First-principles data

r²SCAN gives monoclinic SrMgPO₄F (C2/c) (remark: doubtful) a hole mass (harmonic mean over directions) of 2.736 m_e.
WC predicts that CaBaTi2O6 (Amm2) has a hole mass (harmonic mean over directions) of 1.253 m_e.
r2SCAN+D3(BJ) gives monoclinic Rb₄Pd₂Se₃S (Cm) (remark: doubtful) a hole mass (harmonic mean over directions) of 1.227 m_e.
r2SCAN+D3(BJ) predicts that trigonal Ca₃SrNb₂O₉ (P3̄m1) (remark: doubtful) has a hole mass (harmonic mean over directions) of 1.872 m_e.